Relaxed structures from a DFT study of the reaction Ti* + 2 In(CH3)3(g) → [2 In in Ti's place, with 2 CH3 adsorbed]* + Ti(CH3)4(g) at a top Ti atom (originally bonded to 5 O) on bare anatase TiO2(101)

They can include metastable forms and reference structures, such as a clean host or a free molecule. Learned potentials proposed many of the starting structures, and made any amorphous part.

A slab (C2H6In2O128Ti63), relaxed in r2SCAN+rVV10 with the first 48 atoms held:
201
Lattice="12.7285 0 0 -3.7716 12.1569 0 0 0 32.5" pbc="T T F"
O 11.499 0.903 6
O 6.255 2.423 6
O 1.01 3.942 6
O 8.494 5.462 6
O 3.249 6.982 6
O -1.995 8.501 6
O 5.488 10.021 6
O 0.244 11.54 6
O 8.688 0.63 6.66
O 3.443 2.15 6.66
O 10.927 3.67 6.66
O 5.682 5.189 6.66
O 0.438 6.709 6.66
O 7.922 8.229 6.66
O 2.677 9.748 6.66
O -2.568 11.268 6.66
Ti 2.732 0.33 6.878
Ti 10.216 1.849 6.878
Ti 4.971 3.369 6.878
Ti -0.273 4.889 6.878
Ti 7.211 6.408 6.878
Ti 1.966 7.928 6.878
Ti 9.45 9.448 6.878
Ti 4.205 10.967 6.878
Ti 12.449 0.203 7.408
O 1.151 1.494 7.402
Ti 7.205 1.722 7.408
O 8.635 3.014 7.402
Ti 1.96 3.242 7.408
O 3.39 4.533 7.402
Ti 9.444 4.762 7.408
O -1.854 6.053 7.402
Ti 4.199 6.281 7.408
O 5.63 7.573 7.402
Ti -1.045 7.801 7.408
O 0.385 9.092 7.402
Ti 6.439 9.32 7.408
O 7.869 10.612 7.402
Ti 1.194 10.84 7.408
O 2.624 12.132 7.402
O 10.98 1.286 8.378
O 5.735 2.806 8.378
O 0.491 4.326 8.378
O 7.974 5.845 8.378
O 2.73 7.365 8.378
O -2.515 8.884 8.378
O 4.969 10.404 8.378
O -0.276 11.924 8.378
O 2.304 2.992 9.448
O 9.789 4.509 9.449
O -0.701 7.547 9.45
O -3.709 12.107 9.446
O 7.552 1.468 9.451
O 4.543 6.029 9.454
O 6.779 9.067 9.454
O 1.54 10.585 9.455
Ti 11.388 0.981 10.324
Ti 6.145 2.504 10.323
Ti 0.892 4.032 10.311
Ti 8.381 5.552 10.324
Ti 3.13 7.08 10.312
Ti -2.109 8.588 10.322
Ti 5.371 10.103 10.323
Ti 0.166 11.592 10.308
O 4.703 1.225 10.378
O -0.544 2.746 10.377
O 6.938 4.266 10.38
O 1.696 5.782 10.382
O 9.176 7.303 10.381
O 3.936 8.819 10.387
O -1.31 10.339 10.377
O 6.175 11.86 10.383
O 2.371 0.596 10.925
O 9.86 2.112 10.931
O 4.617 3.632 10.931
O -0.63 5.151 10.929
O 6.855 6.669 10.937
O 1.608 8.188 10.931
O 9.091 9.71 10.921
O 3.851 11.232 10.935
Ti 8.431 0.818 10.991
Ti 3.191 2.316 10.971
Ti 10.668 3.855 10.983
Ti 5.427 5.371 10.984
Ti 0.178 6.901 10.99
Ti 7.666 8.423 10.993
Ti -2.811 11.463 10.98
Ti 2.435 9.931 11.079
O 12.246 0.363 11.846
O 7.006 1.881 11.846
O 1.749 3.396 11.845
O 9.239 4.914 11.846
O -1.256 7.95 11.846
O 0.977 10.999 11.844
O 3.991 6.446 11.85
O 6.223 9.471 11.854
O 3.529 2.101 12.947
O -2.494 11.19 12.939
O 8.78 0.566 12.966
O 11.014 3.604 12.956
O 5.755 5.133 12.967
O 0.52 6.645 12.958
O 8.004 8.176 12.957
O 2.757 9.689 12.973
Ti 12.59 0.098 13.808
O 5.917 0.338 13.846
Ti 7.361 1.613 13.817
Ti 2.076 3.171 13.754
Ti 9.589 4.68 13.807
Ti 4.306 6.234 13.766
Ti -0.909 7.709 13.812
Ti 6.554 9.218 13.814
Ti 1.386 10.681 13.82
O 0.679 1.855 13.875
O 8.145 3.377 13.867
O 2.898 4.897 13.858
O 10.393 6.405 13.869
O 5.155 7.917 13.921
O -0.095 9.437 13.864
O 7.391 10.964 13.89
O 11.078 1.217 14.422
Ti 4.411 1.408 14.42
O 5.836 2.733 14.444
O 0.579 4.257 14.42
O 8.062 5.781 14.403
O 2.813 7.301 14.432
O -2.422 8.817 14.414
O 5.066 10.339 14.445
O -0.199 11.866 14.371
Ti -0.863 2.968 14.475
Ti 6.633 4.475 14.454
Ti 1.378 6.023 14.483
Ti 8.86 7.542 14.477
Ti -1.606 10.584 14.452
Ti 5.864 12.08 14.499
Ti 3.649 9.04 14.752
O -2.998 11.635 15.334
O 8.222 0.979 15.36
O 2.999 2.534 15.361
O 10.466 4.013 15.354
O 5.166 5.518 15.38
O -0.032 7.048 15.362
O 7.446 8.553 15.36
O 2.169 10.133 15.375
O 4.745 1.079 16.387
O -0.455 2.662 16.432
O 7.047 4.26 16.411
O 1.797 5.71 16.416
O 9.282 7.23 16.408
O -1.187 10.277 16.4
O 6.263 11.805 16.444
O 3.967 8.79 16.509
Ti 3.27 2.181 17.201
Ti 5.558 5.443 17.239
O 8.645 10.089 17.285
Ti 8.582 0.714 17.408
O 1.93 0.922 17.401
O 9.368 2.49 17.386
Ti 10.826 3.781 17.383
O -1.114 5.495 17.403
Ti 0.325 6.81 17.384
Ti 7.802 8.371 17.381
O 1.138 8.513 17.438
Ti -2.666 11.313 17.371
O 3.389 11.596 17.426
O 6.443 6.979 17.481
Ti 2.678 9.732 17.525
O 4.18 3.877 17.579
Ti 5.582 0.489 17.853
Ti 0.298 2.097 17.937
Ti 7.836 3.631 17.864
Ti 2.522 5.13 17.925
Ti 10.03 6.693 17.911
Ti -0.415 9.705 17.894
Ti 7.058 11.247 17.95
O 7.077 1.825 18.13
O 1.855 3.278 18.126
O 9.314 4.86 18.146
O -1.157 7.882 18.12
O 12.38 0.276 18.184
O 4.079 6.2 18.24
O 1.058 10.94 18.153
O 6.482 9.478 18.27
O 9.546 0.062 18.82
O 4.394 1.554 18.841
O 11.765 3.056 18.809
O 1.255 6.051 18.811
O 8.785 7.672 18.792
O -1.735 10.611 18.782
O 6.495 4.457 18.872
In 5 8.053 19.068
O 3.34 9.271 19.052
In 4.853 3.438 19.638
H 6.319 6.405 20.726
C 5.853 7.371 20.914
H 6.618 8.08 21.227
H 3.011 4.497 21.27
C 3.954 3.993 21.485
H 5.087 7.289 21.683
H 4.62 4.67 22.015
H 3.762 3.098 22.072
